Computed values

[PET-OMat-S (machine-learned potential)] SnCo₇ in Fm-3m: shear modulus (Hill average) = 73.40 GPa, Young's modulus (Hill average) = 190.9 GPa, elastic constant C11 = 214.8 GPa, elastic constant C12 = 131.7 GPa, elastic constant C44 = 107.4 GPa, Poisson's ratio (Hill average) = 0.300